| Formula | Space group | Theory | Bulk modulus B [GPa] |
|---|---|---|---|
| IrTaO4 | I41md | DFT (PBEsol) | 267 |